First-principles data

r2SCAN meta-GGA run on Mn2Pd6Cu (P42/mnm, No. 136) finished: rigidity modulus = 55.6 GPa, Young's modulus (Y) = 150 GPa, negative ratio of transverse to axial strain = 0.34, density = 10.3 g/cm³, bulk modulus of elasticity = 161 GPa, A^U = 1.5
r2SCAN meta-GGA run on La2Ru3PtGe4 (P-4m2, No. 115) finished: V/N = 18.9 Å³/atom
r2SCAN meta-GGA run on Ti2Co2Ga (P4/mbm, No. 127) finished: 3d-projected electron count per Ti site in the occupied bands = 2.9, occupied Ti 3d band center relative to the Fermi level = -2.07 eV, 3d-projected electron count per Co site in the occupied bands = 7.9, occupied Co 3d band center relative to the Fermi level = -1.99 eV, 4s-projected electron count per Ga site in the occupied bands = 1.2, occupied Ga 4s band center relative to the Fermi level = -6.98 eV
r2SCAN+U run on Ba3Mn2TiO9 (P63/mmc, No. 194) finished: electron DOS effective mass = 13 m₀, Nc at room temperature = 1.2e+21 per cm³, energy separation to the next conduction band of the same spin = 0.00 eV, effective mass of a hole (m*h) = 2.1 m₀, hole DOS effective mass = 1.9 m₀, 300 K effective density of valence-band states NV = 6.5e+19 per cm³
r2SCAN+rVV10 shifted to the HSE06 gap run on LiTl3Pu2S6 (C2/m) finished: computed E_onset − Eg = 0.34 eV, E_onset (direct absorption, α = 10/μm) = 1.79 eV, direct optical absorption coefficient α at λ = 589 nm = 8.8 per μm, η_max of an ideal 0.5 μm thick solar cell (direct transitions only) = 26.1 %
r2SCAN meta-GGA run on CsKTcO4 (P21/m, No. 11) finished: hole mass along the b-axis = 7.7 m₀
r2SCAN meta-GGA run on CuAlOSe (P4/nmm, No. 129) finished: electronic density of states at the Fermi level N(EF) = 0.22 per eV per atom
r2SCAN with spin–orbit coupling run on CaAgAs (P63mc, No. 186) finished: spin splitting of the valence band = 0.00 meV, conduction-electron spin splitting = 6 meV, CB spin-splitting coefficient α = 0.77 eV Å
r2SCAN meta-GGA run on CuIn4SnS8 (R3m, No. 160) finished: 3d-projected electron count per Cu site in the occupied bands = 9.7, occupied Cu 3d band center relative to the Fermi level = -2.31 eV, 5s-projected electron count per In site in the occupied bands = 0.9, occupied In 5s band center relative to the Fermi level = -7.62 eV, 5p-projected electron count per In site in the occupied bands = 1.5, 5s-projected electron count per Sn site in the occupied bands = 1.5
r2SCAN meta-GGA run on LaPdCu4 (P-6m2, No. 187) finished: mean Bader charge on lanthanum atoms = 1.52 e, mean Bader charge on palladium atoms = -0.72 e, mean Bader charge on copper atoms = -0.20 e
HSE06 hybrid DFT run on CaAgRuF6 (P42nm) finished: computed E_gap = 2.70 eV
r2SCAN+rVV10 run on CH7ClCuN2O6 (Pnma, No. 62) finished: electron effective mass = 11.00 m₀
r2SCAN meta-GGA run on BaGeSi (Pmmm, No. 47) finished: worst-axis resistivity scaling figure of merit ρ0 × λ = 42.5 ×10⁻¹⁶ Ω m²
r2SCAN+rVV10 run on C8H15ClFNO4 (P-1, No. 2) finished: electron DOS effective mass = 11 m₀, Nc at room temperature = 8.6e+20 per cm³, energy offset of the second conduction band from the first = 0.15 eV, effective mass of a hole (m*h) = 19 m₀, hole DOS effective mass = 14 m₀, 300 K effective density of valence-band states NV = 1.4e+21 per cm³
r2SCAN meta-GGA run on CaAu3Sn2 (C2/m) finished: second-order elastic constant C11 = 108 GPa, second-order elastic constant C12 = 67.9 GPa, second-order elastic constant C13 = 63.9 GPa, second-order elastic constant C22 = 99.1 GPa, second-order elastic constant C23 = 54.2 GPa, second-order elastic constant C33 = 130 GPa
r2SCAN+rVV10 run on KC6OF5·2H2O (C2/c, No. 15) finished: convex hull distance ΔE_hull = 336 meV per atom, cohesive energy Ec = 4.72 eV/atom, density = 2.06 g/cm³
r2SCAN meta-GGA run on CaY (P3m1, No. 156) finished: max. atomic-sphere spin moment ms = 0.47 μ_B
r2SCAN meta-GGA run on Zr4Ru3Pd (Pmmm, No. 47) finished: incompressibility = 179 GPa
r2SCAN meta-GGA run on Ru2ZnB2 (Cmmm) finished: closest B–B contact distance = 1.81 Å, minimum ruthenium–boron bond distance d_min = 2.20 Å, minimum zinc–boron bond distance d_min = 2.60 Å
r2SCAN+U run on LiCuPu2O8 (Cmmm) finished: minimum plutonium–oxygen bond distance d_min = 1.84 Å, minimum copper–oxygen bond distance d_min = 1.87 Å, minimum lithium–oxygen bond distance d_min = 1.94 Å
r2SCAN meta-GGA run on Ni2FeSe4 (C2/m) finished: minimum nickel–selenium bond distance d_min = 2.42 Å, minimum iron–selenium bond distance d_min = 2.50 Å
r2SCAN+rVV10 run on C2H6AlCl3Te (Pbcm) finished: electron m* (∥ c) = 0.83 m₀, electron effective mass along the a axis = 1.1 m₀, me*[010] = 1.4 m₀
r2SCAN+rVV10 run on La8AsP3Se4 (R-3m, No. 166) finished: rigidity modulus = 42.9 GPa, Young's modulus (Y) = 108 GPa, negative ratio of transverse to axial strain = 0.26, density = 5.89 g/cm³, bulk modulus of elasticity = 75.9 GPa, A^U = 1.4
r2SCAN meta-GGA run on CeAcPa2O8 (I-4m2, No. 119) finished: magnitude of the Ce spin magnetic moment with spin-orbit coupling = 0.79 μ_B, net spin moment with SOC = 0.94 μB per formula unit
r2SCAN+U shifted to the HSE06 gap run on CoMo2Sb2O10 (C2/c, No. 15) finished: b-axis refractive index at 589 nm = 2.28, principal refractive index at 589 nm (axis nearly normal to the ab plane) = 2.39, n (λ = 589 nm, E at 6° to a) = 2.52
r2SCAN+rVV10 run on K2Cr2AsSe6 (C2/m, No. 12) finished: 3p-projected electron count per K site in the occupied bands = 6.0, occupied K 3p band center relative to the valence band maximum = -14.20 eV, 3d-projected electron count per Cr site in the occupied bands = 4.7, occupied Cr 3d band center relative to the valence band maximum = -2.08 eV, 4s-projected electron count per As site in the occupied bands = 1.8, occupied As 4s band center relative to the valence band maximum = -10.64 eV
r2SCAN meta-GGA run on Ba2Pd3P (Pmm2, No. 25) finished: mean Bader charge on barium atoms = 1.30 e, mean Bader charge on palladium atoms = -0.63 e, mean Bader charge on phosphorus atoms = -0.71 e
r2SCAN meta-GGA run on Sr2PtAlO6 (R-3m) finished: transport spin polarisation = -99 %
r2SCAN meta-GGA run on Na3ScF7 (Cm) finished: formation enthalpy = -3.15 eV/atom
r2SCAN meta-GGA run on Y3Pt4Ge13 (R3c, No. 161) finished: average Bader volume per Y atom = 15.1 Å³, average Bader volume per Pt atom = 22.1 Å³, average Bader volume per Ge atom = 18.2 Å³
r2SCAN shifted to the HSE06 gap with spin–orbit coupling run on RaHAt (P4/nmm) finished: long-wavelength index of refraction = 2.16, electronic dielectric constant = 4.66, refractive index at 589 nm = 2.26, optical birefringence (λ → ∞) = 0.010, birefringence Δn at 589 nm = 0.018, V-number = 15
r2SCAN+rVV10 shifted to the HSE06 gap run on KTlSiSeS2 (C2/m, No. 12) finished: E_onset (direct absorption, α = 1/μm) = 3.06 eV, computed E_onset − Eg = 0.38 eV, E_onset (direct absorption, α = 10/μm) = 3.46 eV, direct optical absorption coefficient α at λ = 589 nm = 0.00 per μm, η_max of an ideal 0.5 μm thick solar cell (direct transitions only) = 3.5 %